Simulation summary

According to r2SCAN with spin–orbit coupling, rubidium iridium telluride (RbIrTe$_{2}$) (R-3m, no. 166) has a spin splitting of the valence band of 0.00 meV, a linear-in-k valence-band spin-splitting parameter of 0.00 eV Å, a spin-orbit-induced spin splitting in the conduction band of 0.00 meV and a conduction-band spin-splitting coefficient α of 0.00 eV Å. According to r2SCAN with spin–orbit coupling, RbAgI4 (C2/m) has a spin splitting of the valence band of 0.00 meV, a linear-in-k valence-band spin-splitting parameter of 0.00 eV Å, a spin-orbit-induced spin splitting in the conduction band of 0.00 meV and a conduction-band spin-splitting coefficient α of 0.00 eV Å. According to r2SCAN with spin–orbit coupling, Ca$_{5}$O$_{4}$(OH)$_{2}$ (P-3m1, no. 164) has a spin splitting of the valence band of 0.00 meV, a linear-in-k valence-band spin-splitting parameter of 0.00 eV Å, a spin-orbit-induced spin splitting in the conduction band of 0.00 meV and a conduction-band spin-splitting coefficient α of 0.00 eV Å. At the r2SCAN with spin–orbit coupling level, Hf$_{2}$ON$_{2}$ (P1, no. 1) shows a spin splitting of the valence band of 7 meV and a spin-orbit-induced spin splitting in the conduction band of 0.00 meV. According to r2SCAN with spin–orbit coupling, C$_{12}$H$_{10}$N$_{2}$S$_{2}$ (P2$_{1}$, no. 4) has a spin splitting of the valence band of 0.00 meV and a spin-orbit-induced spin splitting in the conduction band of 0.00 meV. According to r2SCAN with spin–orbit coupling, C$_{4}$H$_{3}$N$_{5}$O$_{3}$ (P2$_{1}$/c, no. 14) has a spin splitting of the valence band of 0.00 meV, a linear-in-k valence-band spin-splitting parameter of 0.00 eV Å, a spin-orbit-induced spin splitting in the conduction band of 0.00 meV and a conduction-band spin-splitting coefficient α of 0.00 eV Å. At the r2SCAN with spin–orbit coupling level, PbTeO3 (P41) shows a spin splitting of the valence band of 25 meV, a spin-orbit-induced spin splitting in the conduction band of 58 meV and a conduction-band spin-splitting coefficient α of 0.66 eV Å. According to r2SCAN with spin–orbit coupling, C27H41NO8S (P1) has a spin splitting of the valence band of 0.00 meV and a spin-orbit-induced spin splitting in the conduction band of 0.00 meV. At the r2SCAN with spin–orbit coupling level, BaSrF4 (R-3m) shows a spin splitting of the valence band of 0.00 meV, a linear-in-k valence-band spin-splitting parameter of 0.00 eV Å, a spin-orbit-induced spin splitting in the conduction band of 0.00 meV and a conduction-band spin-splitting coefficient α of 0.00 eV Å. At the r2SCAN with spin–orbit coupling level, C$_{17}$H$_{13}$F$_{4}$NOS (P-1, no. 2) shows a spin splitting of the valence band of 0.00 meV, a linear-in-k valence-band spin-splitting parameter of 0.00 eV Å, a spin-orbit-induced spin splitting in the conduction band of 0.00 meV and a conduction-band spin-splitting coefficient α of 0.00 eV Å. At the r2SCAN with spin–orbit coupling level, yttrium silver telluride (YAgTe$_{2}$) (R-3m, no. 166) shows a spin splitting of the valence band of 0.00 meV, a linear-in-k valence-band spin-splitting parameter of 0.00 eV Å, a spin-orbit-induced spin splitting in the conduction band of 0.00 meV and a conduction-band spin-splitting coefficient α of 0.00 eV Å. According to r2SCAN with spin–orbit coupling, Rb2H7P3O9 (P-1) has a spin splitting of the valence band of 0.00 meV, a linear-in-k valence-band spin-splitting parameter of 0.00 eV Å, a spin-orbit-induced spin splitting in the conduction band of 0.00 meV and a conduction-band spin-splitting coefficient α of 0.00 eV Å.